Calculated properties

optB88-vdW//r²SCAN+rVV10 gives the reaction [C2H2N3]* + Ru(EtCp)2 → EtCp* + [C2H2N3]Ru(EtCp) (Ru(EtCp)2 = bis(ethylcyclopentadienyl)ruthenium) at a full inhibitor layer of 1,2,4-triazole (bound by triazole + OH* → C2H2N3* + H2O; 3.4 per nm²), less one molecule per cell, on amorphous SiO2 with 4.1 OH per nm² (1.45 nm² cell) (remark: not checked against measurements; a higher saddle may lie on the way; from a constrained structure, not a true saddle; one patch of a glass that a learned potential made; the slab has a lower form) an apparent barrier (transition state vs. separated reactants) of 2.36 eV and a transition-state energy relative to the adsorbed state of 3.53 eV. r²SCAN+rVV10 predicts that the reaction HfCl4 → HfCl3* + Cl* at a full inhibitor layer of isopropanol (bound by iPrOH → C3H7O* + ½ H2; 3.8 per nm²) on clean Ru(0001) surface (1.57 nm² supercell) (remark: not checked against measurements; the inhibitors move aside, over an unknown barrier; the top may be a constrained point on the way into the layer) has an apparent barrier (transition state vs. separated reactants) of -0.21 eV and a change in transition-state energy due to the inhibitor (inhibited − uninhibited, most favorable site on each) of 2.60 eV. r²SCAN+rVV10 predicts that the reaction RuO4 → RuO4* (in which the surface's Si-N bond parts) at a full inhibitor layer of 2,2,6,6-tetramethyl-3,5-heptanedione (enol) (bound by Hthd + NH2* → C11H19O2* + NH3; 1.7 per nm²) on amorphous Si$_{3}$N$_{4}$, surface groups: 4.3 NH$_{2}$/nm² + 4.3 NH/nm² (1.16 nm² supercell) (remark: not checked against measurements; a structure isn't fully relaxed; from a constrained structure, not a true saddle; its edge-sharing tetrahedra may be unusually reactive; its electronic state is in doubt; one patch of a glass that a learned potential made; other bonds change too; the slab has a lower form) has an apparent barrier (transition state vs. separated reactants) of 2.95 eV, a transition-state energy relative to the adsorbed state of 3.50 eV and a change in transition-state energy due to the inhibitor (inhibited − uninhibited, most favorable site on each) of 2.55 eV. r²SCAN+rVV10 predicts that the reaction HfCp(OMe)3 → C8H13HfO3* + H* (by C-H scission; HfCp(OMe)3 = (cyclopentadienyl)trimethoxohafnium) at a full inhibitor layer of bis(dimethylamino)dimethylsilane (bound by SiMe2(NMe2)2 → SiC4H12N* + C2H6N*; 1.3 per nm²), less one molecule per cell, on bare W(110) (1.48 nm² cell) (remark: not checked against measurements) has an apparent barrier (transition state vs. separated reactants) of -2.72 eV, a transition-state energy relative to the adsorbed state of 0.10 eV, a change in transition-state energy due to the inhibitor (inhibited − uninhibited, most favorable site on each) of 0.57 eV and an energy change of reaction from isolated reactants to adsorbed products of -3.86 eV.